Computed values

Task: estimate the SOGGA11-X result for P substituting for N (site 2 of 8) in In3GaAl4N8 [P3m1] (1 in 32).
Answer: computed max. energy gap near E$_F$ 2.962 eV and computed energy gap between occupied and unoccupied states 2.962 eV

Q: What does r2SCAN meta-GGA give for tetragonal Ta$_5$Pd(110) [#123] (film thickness 4.6 Å)?
A: The average distance from each atom to its closest neighbor is 2.673 angstrom, the film thickness (nucleus to nucleus) is 2.305 angstrom and the shortest nearest-neighbor distance is 2.654 angstrom.

Task: estimate the r2SCAN meta-GGA result for a neutral Se vacancy in monoclinic Y$_6$Te$_3$Se$_2$ [#12] (calculated in a cell of 33 atoms).
Answer: average displacement of first-nearest-neighbor atoms away from the defect site -0.076 angstrom and greatest distance moved by any host atom 0.105 angstrom

Task: estimate the mBEEF result for tetragonal Co$_4$Cu$_5$ [#139].
Answer: near-Fermi-level density of states (DOS, window half-width ≈ 0.4 eV) 0.724 states/eV per atom, near-E$_F$ spin polarization -62.41 % and highest spin moment of any atom 1.901 μ_B

Q: What does r²SCAN+D3(BJ)-ATM give for a 2D form of triclinic Re$_2$STe$_3$ [#2] (layer count 2)?
A: The cleaving energy is 0.31 J/m².

Task: estimate the r2SCAN meta-GGA result for monoclinic Sc$_6$SeS$_5$ [#12].
Answer: formation enthalpy -2.09 eV per atom

Q: What does DFT (PBEsol) give for the (001) surface of BaCuAs [P213] (13.2 Å film)?
A: The computed band gap is 0.73 eV.

Task: estimate the PBEsol+DMFT result for rhombohedral ZrV$_3$C$_4$ [#166].
Answer: long-time d-shell moment in the paramagnet (maximum over sites) 0.143 μ_B and largest instantaneous d-shell magnetic moment 1.734 μ_B

Q: What does DFT-LDA give for a (010) film of Co2Ge3 (about 10 Å thick, with Al for the outermost Ge)?
A: The electron work function is 4.49 eV.

Task: estimate the r²SCAN+rVV10 result for monoclinic Hf$_3$Zr$_2$S$_2$Se$_8$ [#8].
Answer: formation enthalpy -1.62 eV per atom

Task: estimate the HSE06 hybrid DFT result for the (001) surface of CdGa2SnO6 [C2/c] (11.1 Å film).
Answer: average distance from each atom to its closest neighbor 1.868 angstrom, film thickness (nucleus to nucleus) 10.33 angstrom and shortest nearest-neighbor distance 1.714 angstrom

Q: What does r2SCAN meta-GGA give for hexagonal YAuSi(11$\bar{2}$0) [#186] (film thickness 4.3 Å)?
A: The ionization potential is 4.28 eV.

Task: estimate the DFT-LDA result for a neutral Ga vacancy (site 5 of 5) in trigonal InGa$_5$P$_3$As$_3$ [#156] (36-atom simulation cell, with respect to the elemental phases) (remark: doubtful: it includes the strain energy of another functional's geometry).
Answer: formation energy 3.39 eV

Task: estimate the DFT (PBEsol) result for Fe substituting for Al (3-fold site) in NiAl3 [Pnma] (1 in 24).
Answer: substitutional energy 0.56 eV

Q: What does r²SCAN+D4 give for a neutral C interstitial in SrZnBi2 [I4/mmm] (32-atom cell)?
A: The near-Fermi-level density of states (DOS, window half-width ≈ 0.4 eV) is 0.236 states/eV per atom.

Task: estimate the DFT (PBEsol) result for rhombohedral Ti$_2$CoAl(11$\bar{2}$0) [#160] (film thickness 8.5 Å).
Answer: electron work function 3.54 eV

Q: What does r2SCAN meta-GGA give for a neutral In vacancy (next to 8 In and 4 Sc) in tetragonal Sc$_2$In$_3$ [#83] (Sc-rich case, periodic cell with 30 atoms)?
A: The formation energy is -0.09 eV.

Q: What does r²SCAN+rVV10 give for P replacing S (next to 2 Co, 1 Cr and 1 Mg) in orthorhombic MgCoCrS$_4$ [#74] (site fraction 1/16) (remark: doubtful: the run may have ended in a false, metastable or unconverged electronic or spin state)?
A: The total spin magnetic moment of the cell is 13 μ_B and the highest spin moment of any atom is 2.917 μ_B.

Task: estimate the DFT (PBEsol) result for ScZrRuFe [F-43m].
Answer: near-Fermi-level density of states (DOS, window half-width ≈ 0.2 eV) 0.780 states/eV per atom, average v$_F$ 3.906 10⁵ m/s, arithmetic mean of the Voigt and Reuss shear moduli 73.86 GPa, VRH Young's modulus 193.0 GPa, elastic tensor component C$_{11}$ 304.3 GPa and elastic tensor component C$_{12}$ 97.79 GPa

Task: estimate the HSE06 hybrid DFT result for orthorhombic PtNi$_4$CuAl$_4$ [#38].
Answer: near-Fermi-level density of states (DOS, window half-width ≈ 0.2 eV) 0.340 states/eV per atom

Task: estimate the r²SCAN+SOC result for the (10-10) surface of CaLa2Te3 [P-3m1] (3.9 Å film).
Answer: surface energy γ 0.88 J/m²

Q: What does r²SCAN+D3(BJ) give for a 2D form of monoclinic ZrPtSe$_2$Te$_2$ [#8] (1 monolayer)?
A: The average distance from each atom to its closest neighbor is 2.617 angstrom, the height difference Δz between the highest and lowest atoms is 3.436 angstrom, the a-axis length is 3.849 angstrom and the b-axis lattice constant is 6.424 angstrom.

Task: estimate the TPSS result for monoclinic Mg$_4$La$_4$N$_4$SO$_3$ [#8] (remark: doubtful: it includes the strain energy of another functional's geometry).
Answer: formation enthalpy -1.71 eV per atom

Q: What does r2SCAN meta-GGA give for tetragonal LaSc$_2$Al$_3$(110) [#123] (film thickness 7.3 Å)?
A: The average distance from each atom to its closest neighbor is 2.977 angstrom, the film thickness (nucleus to nucleus) is 5.698 angstrom and the shortest nearest-neighbor distance is 2.898 angstrom.